- In3Sr (space group R-3m, no. 166): PET-OMat-S (machine-learned potential) (remark: doubtful: it relaxed to a cell whose proportions differ from the given one's by over 8%) lowest zone-centre optic mode frequency (negative when imaginary) 53.83 1/cm
- silver metaantimonate (space group C2/m, no. 12): PET-OMAD-S (machine-learned potential) lowest zone-centre optic mode frequency (negative when imaginary) 58.89 1/cm
- PbMn3 (space group Pm-3m, no. 221): r²SCAN (remark: not the ground state; doubtful) lowest zone-centre optic mode frequency (negative when imaginary) 107.0 1/cm
- BeAg2I3Br (space group Cm): GGA-PBEsol lowest zone-centre optic mode frequency (negative when imaginary) 28.73 1/cm, ⟨ε∞⟩ 4.573, directionally averaged long-wavelength refractive index 2.139
- AlMoNbTi3 (space group I4/mmm, no. 139): GGA-PBEsol lowest zone-centre optic mode frequency (negative when imaginary) 89.03 1/cm
- GaZr4GeC2 (space group P-6m2, no. 187): HSE lowest zone-centre optic mode frequency (negative when imaginary) 73.53 1/cm
- MgLa2GeO6 (space group R-3), at 10 GPa: r²SCAN lowest zone-centre optic mode frequency (negative when imaginary) 45.42 1/cm
- Hf3SSe2Te3 (space group P3m1, no. 156), -4.5% (0001) biaxial strain: rVV10 lowest zone-centre optic mode frequency (negative when imaginary) 17.76 1/cm
- Ta3W2Nb (space group P4/mmm): rev-vdW-DF2 lowest zone-centre optic mode frequency (negative when imaginary) 63.89 1/cm
- Ga3Y6Mg2Si (space group I4mm, no. 107), -1.6% (001) biaxial strain: GGA-PBEsol lowest zone-centre optic mode frequency (negative when imaginary) 79.14 1/cm
- Ti2ZrO (space group Cmmm, no. 65): GGA-PBEsol lowest zone-centre optic mode frequency (negative when imaginary) 184.4 1/cm
- AlGaP2 (space group R3m, no. 160): PET-OMAD-S (machine-learned potential) lowest zone-centre optic mode frequency (negative when imaginary) 85.93 1/cm
- Hf4InGa (space group C2/m): GGA-PBEsol lowest zone-centre optic mode frequency (negative when imaginary) 51.52 1/cm
- In2Al2P3Bi (space group Amm2, no. 38): GGA-PBEsol lowest zone-centre optic mode frequency (negative when imaginary) 32.75 1/cm, average lattice thermal conductivity at 300 K 9.031 W/mK, average κL at 300 K (isotopically pure) 9.038 W/mK
- GaCoRuTi (space group F-43m, no. 216), at 8 GPa: SevenNet-0 (machine-learned potential) lowest zone-centre optic mode frequency (negative when imaginary) 131.5 1/cm
- Zn4SSe3 (space group P-43m), at 6 GPa: GGA-PBEsol lowest zone-centre optic mode frequency (negative when imaginary) 62.31 1/cm, average lattice thermal conductivity at 300 K 15.56 W/mK, average κL at 300 K (isotopically pure) 16.28 W/mK
- Co2TaB2 (space group I4/mmm, no. 139), (110) biaxial strain, ε∥ = -2.25%, ε⊥ = 0: r²SCAN lowest zone-centre optic mode frequency (negative when imaginary) 170.6 1/cm
- RuLuNaH6 (space group F-43m, no. 216): r²SCAN lowest zone-centre optic mode frequency (negative when imaginary) 138.2 1/cm, ⟨ε∞⟩ 4.978, directionally averaged long-wavelength refractive index 2.231, refractive index difference ne − no 0.000
- tellurium (space group P3121, no. 152), -1% uniaxial strain parallel to [0001]: r²SCAN lowest zone-centre optic mode frequency (negative when imaginary) 81.82 1/cm
- Sr3ZnO4 (space group I-42m): SevenNet-0 (machine-learned potential) lowest zone-centre optic mode frequency (negative when imaginary) 113.9 1/cm
- ZrCdK2O4 (space group I-4, no. 82): DFT-LDA lowest zone-centre optic mode frequency (negative when imaginary) 91.41 1/cm
- MoWNbSi6 (space group Fmm2, no. 42): PET-MAD-S 1.6 (machine-learned potential) lowest zone-centre optic mode frequency (negative when imaginary) 152.4 1/cm
- ZnCd3Te4 (space group R3m): SevenNet-0 (machine-learned potential) lowest zone-centre optic mode frequency (negative when imaginary) 23.96 1/cm
- Ti3VC2N2 (space group P4mm): GGA-PBEsol lowest zone-centre optic mode frequency (negative when imaginary) 195.0 1/cm, electron mean free path λ (300 K) 3.212 nm